Task: estimate the r2SCAN + spin-orbit coupling result for holes in Ag4 O4 S1 Te1 (space group P213) (remark: The undoped crystal's own electrons and holes change the coefficient by 10 μV/K or more up to 10¹⁸ per cm³ at 900 K, and the second set's often at heavier doping and lower temperature too. Those values hang on the gap, and on giving electrons and holes the same relaxation time. r2SCAN usually makes a gap too narrow. HSE06 gives these bands a gap of 1.73 eV; The holes are so heavy that they may hop rather than move in bands, which the calculation assumes).
Answer: S (900 K, doping 1e+18 cm⁻³) 374 uV/K, S (900 K, doping 1e+19 cm⁻³) 601 uV/K, S (900 K, doping 1e+20 cm⁻³) 408 uV/K and S (900 K, doping 1e+21 cm⁻³) 209 uV/K

Task: estimate the HSE06 + spin-orbit coupling result for electrons as charge carriers in Ca4MgS5 (calcium magnesium sulfide) (space group Immm).
Answer: S (900 K, doping 1e+18 cm⁻³) -641 uV/K, S (900 K, doping 1e+19 cm⁻³) -444 uV/K, S (900 K, doping 1e+20 cm⁻³) -250 uV/K and S (900 K, doping 1e+21 cm⁻³) -90 uV/K

Task: estimate the r2SCAN + spin-orbit coupling result for electrons as charge carriers in CsBr3 (cesium bromide) (space group Pnma) (remark: The electrons are so heavy that they may hop rather than move in bands, which the calculation assumes).
Answer: S (900 K, doping 1e+18 cm⁻³) -807 uV/K, S (900 K, doping 1e+19 cm⁻³) -608 uV/K, S (900 K, doping 1e+20 cm⁻³) -410 uV/K and S (900 K, doping 1e+21 cm⁻³) -207 uV/K

Q: What does HSE06 + spin-orbit coupling give for holes in antiperovskite Y3AlC?
A: The S (900 K, doping 1e+18 cm⁻³) is -22 uV/K, the S (900 K, doping 1e+19 cm⁻³) is -21 uV/K, the S (900 K, doping 1e+20 cm⁻³) is -4 uV/K and the S (900 K, doping 1e+21 cm⁻³) is 91 uV/K.

Q: What does HSE06 + spin-orbit coupling give for electrons in Sr3In(BO3)3 (space group R-3)?
A: The S (900 K, doping 1e+18 cm⁻³) is -567 uV/K, the S (900 K, doping 1e+19 cm⁻³) is -370 uV/K, the S (900 K, doping 1e+20 cm⁻³) is -183 uV/K and the S (900 K, doping 1e+21 cm⁻³) is -41 uV/K.

Q: What does r2SCAN + spin-orbit coupling give for holes in Al1 Ca1 O6 Sc1 Si1 (space group C2) (remark: The holes are so heavy that they may hop rather than move in bands, which the calculation assumes)?
A: The S (900 K, doping 1e+18 cm⁻³) is 817 uV/K, the S (900 K, doping 1e+19 cm⁻³) is 619 uV/K, the S (900 K, doping 1e+20 cm⁻³) is 420 uV/K and the S (900 K, doping 1e+21 cm⁻³) is 219 uV/K.

Task: estimate the HSE06 + spin-orbit coupling result for holes in InS (indium sulfide) (space group Pnnm).
Answer: S (900 K, doping 1e+18 cm⁻³) 651 uV/K, S (900 K, doping 1e+19 cm⁻³) 454 uV/K, S (900 K, doping 1e+20 cm⁻³) 262 uV/K and S (900 K, doping 1e+21 cm⁻³) 113 uV/K

Task: estimate the r2SCAN + spin-orbit coupling result for holes in B2 Cs1 O6 Ta1 (space group Pmn21).
Answer: S (900 K, doping 1e+18 cm⁻³) 822 uV/K, S (900 K, doping 1e+19 cm⁻³) 624 uV/K, S (900 K, doping 1e+20 cm⁻³) 425 uV/K and S (900 K, doping 1e+21 cm⁻³) 225 uV/K

Q: What does r2SCAN + spin-orbit coupling give for electrons in Ca2MgAl2Si3O12 (space group P1)?
A: The S (900 K, doping 1e+18 cm⁻³) is -536 uV/K, the S (900 K, doping 1e+19 cm⁻³) is -340 uV/K and the S (900 K, doping 1e+20 cm⁻³) is -158 uV/K.

Q: What does r2SCAN + spin-orbit coupling give for holes in Y2ZnTiO6 (yttrium zinc titanium oxide) (space group P21/c)?
A: The S (900 K, doping 1e+18 cm⁻³) is 881 uV/K, the S (900 K, doping 1e+19 cm⁻³) is 682 uV/K, the S (900 K, doping 1e+20 cm⁻³) is 484 uV/K and the S (900 K, doping 1e+21 cm⁻³) is 285 uV/K.

Q: What does HSE06 + spin-orbit coupling give for holes in Sr2Sc2O5 (strontium scandium oxide) (space group P4/mmm)?
A: The S (900 K, doping 1e+18 cm⁻³) is 707 uV/K, the S (900 K, doping 1e+19 cm⁻³) is 508 uV/K, the S (900 K, doping 1e+20 cm⁻³) is 313 uV/K and the S (900 K, doping 1e+21 cm⁻³) is 143 uV/K.

Task: estimate the r2SCAN + spin-orbit coupling result for electrons as charge carriers in Ca1 Na2 O7 P2 (space group P-1).
Answer: S (900 K, doping 1e+18 cm⁻³) -556 uV/K, S (900 K, doping 1e+19 cm⁻³) -359 uV/K and S (900 K, doping 1e+20 cm⁻³) -173 uV/K

Task: estimate the HSE06 + spin-orbit coupling result for electrons as charge carriers in luzonite-type InGa3N4.
Answer: S (900 K, doping 1e+18 cm⁻³) -408 uV/K, S (900 K, doping 1e+19 cm⁻³) -218 uV/K and S (900 K, doping 1e+20 cm⁻³) -76 uV/K

Q: What does r2SCAN + spin-orbit coupling give for holes in LuNbO4 (space group C2/m) (remark: The holes are so heavy that they may hop rather than move in bands, which the calculation assumes)?
A: The S (900 K, doping 1e+18 cm⁻³) is 879 uV/K, the S (900 K, doping 1e+19 cm⁻³) is 681 uV/K, the S (900 K, doping 1e+20 cm⁻³) is 482 uV/K and the S (900 K, doping 1e+21 cm⁻³) is 284 uV/K.

Task: estimate the HSE06 + spin-orbit coupling result for electrons as charge carriers in Ag2Ta4O11 (silver tantalum oxide) (space group R-3c).
Answer: S (900 K, doping 1e+18 cm⁻³) -714 uV/K, S (900 K, doping 1e+19 cm⁻³) -516 uV/K, S (900 K, doping 1e+20 cm⁻³) -322 uV/K and S (900 K, doping 1e+21 cm⁻³) -141 uV/K

Task: estimate the r2SCAN + spin-orbit coupling result for electrons as charge carriers in BaSrNb4O12 (barium strontium niobium oxide) (space group P4/mmm).
Answer: S (900 K, doping 1e+18 cm⁻³) -715 uV/K, S (900 K, doping 1e+19 cm⁻³) -517 uV/K, S (900 K, doping 1e+20 cm⁻³) -322 uV/K and S (900 K, doping 1e+21 cm⁻³) -140 uV/K

Task: estimate the r2SCAN + spin-orbit coupling result for electrons in LuBi2O4Cl (space group P4/mmm).
Answer: S (900 K, doping 1e+18 cm⁻³) -493 uV/K, S (900 K, doping 1e+19 cm⁻³) -298 uV/K and S (900 K, doping 1e+20 cm⁻³) -126 uV/K

Task: estimate the r2SCAN + spin-orbit coupling result for electrons as charge carriers in double perovskite Ba2InNbO6.
Answer: S (900 K, doping 1e+18 cm⁻³) -850 uV/K, S (900 K, doping 1e+19 cm⁻³) -651 uV/K, S (900 K, doping 1e+20 cm⁻³) -453 uV/K and S (900 K, doping 1e+21 cm⁻³) -256 uV/K

Q: What does HSE06 + spin-orbit coupling give for electrons as charge carriers in C20H12FeN8Pd (space group P-1) (remark: The electrons are so heavy that they may hop rather than move in bands, which the calculation assumes)?
A: The S (900 K, doping 1e+18 cm⁻³) is -741 uV/K, the S (900 K, doping 1e+19 cm⁻³) is -543 uV/K, the S (900 K, doping 1e+20 cm⁻³) is -343 uV/K and the S (900 K, doping 1e+21 cm⁻³) is -131 uV/K.

Task: estimate the r2SCAN + spin-orbit coupling result for electrons as charge carriers in CH3NH3AsO2·H2O (space group P21).
Answer: S (900 K, doping 1e+18 cm⁻³) -756 uV/K, S (900 K, doping 1e+19 cm⁻³) -558 uV/K, S (900 K, doping 1e+20 cm⁻³) -360 uV/K and S (900 K, doping 1e+21 cm⁻³) -168 uV/K

Task: estimate the HSE06 result for holes in Er2Si2O7 (space group C2/m).
Answer: S (900 K, doping 1e+18 cm⁻³) 843 uV/K, S (900 K, doping 1e+19 cm⁻³) 645 uV/K, S (900 K, doping 1e+20 cm⁻³) 447 uV/K and S (900 K, doping 1e+21 cm⁻³) 252 uV/K

Q: What does r2SCAN + spin-orbit coupling give for holes in La3 N11 Si6 (space group P4bm)?
A: The S (900 K, doping 1e+18 cm⁻³) is 686 uV/K, the S (900 K, doping 1e+19 cm⁻³) is 488 uV/K, the S (900 K, doping 1e+20 cm⁻³) is 291 uV/K and the S (900 K, doping 1e+21 cm⁻³) is 107 uV/K.

Q: What does HSE06 + spin-orbit coupling give for holes in ZnInF3 (zinc indium fluoride) (space group Cmcm)?
A: The S (900 K, doping 1e+18 cm⁻³) is 33 uV/K, the S (900 K, doping 1e+19 cm⁻³) is 305 uV/K, the S (900 K, doping 1e+20 cm⁻³) is 291 uV/K and the S (900 K, doping 1e+21 cm⁻³) is 81 uV/K.

Q: What does HSE06 + spin-orbit coupling give for holes in Cu2 Se1 Te2 Zr1 (space group C2/m)?
A: The S (900 K, doping 1e+18 cm⁻³) is 194 uV/K, the S (900 K, doping 1e+19 cm⁻³) is 334 uV/K, the S (900 K, doping 1e+20 cm⁻³) is 181 uV/K and the S (900 K, doping 1e+21 cm⁻³) is 76 uV/K.